Computed values

hybrid DFT (HSE06) run on missing Si atom close to the Si3N4/Si(001) heterointerface, 9.3 Å into the Si from interface 1, at a site bonded to 4 Si (remark: one site in one model; shallow levels aren't counted; a nearby site is lower; a lower state of another sort isn't counted; the defect moves or rebonds away from this site; the carrier is trapped on other atoms nearby) finished: stable charge with the Fermi level at the VBM of Si = 1 e, stable charge with the Fermi level at the CBM of Si = -2 e